Computed values

With DFT-r2SCAN, we obtain for an O atom (bonded to 1 In, 1 Ga and 1 Zn; 3.99 Å from the defect) at interstitial H (charge -1; as a hydroxyl; nearest metals Ga at 2.2 Å, In at 2.5 Å, Zn at 2.6 Å, Ga at 2.7 Å and Ga at 2.8 Å) in a-InGaZnO4 obtained at a quenching rate of 3 K ps⁻¹ (remark: such values missed their lab check; a learned potential made the glass; it may ionize in a larger cell; metals trap two of the electrons, and in HSE06 such forms are almost never as stable as charge +1; includes a lasting rearrangement of the glass) a ¹⁷O NMR quadrupolar coupling parameter C_Q of 5.23 MHz and an asymmetry η_Q of the quadrupole coupling tensor of 0.56.